Calculated properties

| crystal | system | theory | remark | result |
|---|---|---|---|---|
| an O vacancy holding two H in amorphous In-Ga-Zn oxide (In:Ga:Zn = 2:1:1) | mean over sites | HISS + transition-state theory with r2SCAN prefactors | a learned potential made the glass; not checked against measurements; a larger cell would probably lower r2SCAN's barrier at some sites | log₁₀(k/s⁻¹), 2 M–H → H2 via the lowest barrier, charge state 0, 100 °C -8.2; log₁₀(k/s⁻¹), 2 M–H → H2 via the lowest barrier, charge state 0, 250 °C -1.9 |
| interstitial H in amorphous InGaZnO4 of low density (5.53 g/cm³) | mean over sites | HSE06 (relaxed in HSE06) + transition-state theory with r2SCAN prefactors | a learned potential made the glass; not checked against measurements | log10 of the proton hop rate (s⁻¹) to another O, lowest-barrier hop, charge state +1, 100 °C 4.4; log10 of the proton hop rate (s⁻¹) to another O, lowest-barrier hop, charge state +1, 250 °C 6.8 |
| an interstitial N2 molecule in amorphous In-Ga-Zn oxide (In:Ga:Zn = 5:1:3) | mean over sites beside voids | HSE06 + transition-state theory with r2SCAN prefactors | a learned potential made the glass; not checked against measurements; a lower hop is often missed; one hop doesn't show how mobile it is | log10 rate of the lowest-barrier N2 diffusion hop, in s⁻¹, charge state 0, T = 100 °C -6.8; log10 rate of the lowest-barrier N2 diffusion hop, in s⁻¹, charge state 0, T = 250 °C -1.3; log10 rate of the lowest-barrier N2 diffusion hop, in s⁻¹, charge state 0, T = 400 °C 1.7 |
| interstitial O in amorphous In-Ga-Zn-O with an In:Ga:Zn atomic ratio of 5:1:6 | mean value over the sites | HISS + transition-state theory with r2SCAN prefactors | a learned potential made the glass; not checked against measurements; it may sooner change its charge at some sites; a lower hop is often missed | log₁₀ of the minimum-barrier hop rate (per s) of the spare O²⁻ ion, charge -2, at 100 °C 1.8; log₁₀ of the minimum-barrier hop rate (per s) of the spare O²⁻ ion, charge -2, at 250 °C 4.9; log₁₀ of the minimum-barrier hop rate (per s) of the spare O²⁻ ion, charge -2, at 400 °C 6.7 |
| interstitial H in amorphous In-Sn-Zn-O with an In:Sn:Zn atomic ratio of 4:1:1 | mean value over the sites | HSE06 + transition-state theory with r2SCAN prefactors | a learned potential made the glass; not checked against measurements; leaves out hops that are too fast for the theory, which lowers the mean | log10 of the proton hop rate (s⁻¹) to another O, lowest-barrier hop, charge state +1, 400 °C 9.1 |
| interstitial Cl in amorphous In-Ga-Zn-O with an In:Ga:Zn atomic ratio of 2:2:1 | mean value over the sites | DD-PBE0 + transition-state theory with r2SCAN prefactors | a learned potential made the glass; not checked against measurements; a lower hop is often missed; one hop doesn't show how mobile it is | log10 ν for the lowest-barrier Cl move to another site, ν in s⁻¹, q = -1, at 100 °C -6.7; log10 ν for the lowest-barrier Cl move to another site, ν in s⁻¹, q = -1, at 250 °C -1.2; log10 ν for the lowest-barrier Cl move to another site, ν in s⁻¹, q = -1, at 400 °C 1.8 |
| O vacancy occupied by a single H atom in amorphous In-Ga-Zn-O (In:Ga:Zn = 3:2:1) | mean value over the sites | HSE06 + transition-state theory with r2SCAN prefactors | a learned potential made the glass; not checked against measurements; in r2SCAN it would probably ionise first at some sites | order of magnitude (log10) of the per-second rate of the lowest-barrier H hop among the metals at 100 °C, charge state +1 -7.6; order of magnitude (log10) of the per-second rate of the lowest-barrier H hop among the metals at 250 °C, charge state +1 -1.6 |
| interstitial H in amorphous In-Hf oxide (In:Hf = 5:1) | mean over sites | HSE06 (relaxed in HSE06) + transition-state theory with r2SCAN prefactors | a learned potential made the glass; not checked against measurements | log10 of the proton hop rate (s⁻¹) to another O, lowest-barrier hop, charge state +1, 100 °C 4.6; log10 of the proton hop rate (s⁻¹) to another O, lowest-barrier hop, charge state +1, 250 °C 7.0; log10 of the proton hop rate (s⁻¹) to another O, lowest-barrier hop, charge state +1, 400 °C 8.3 |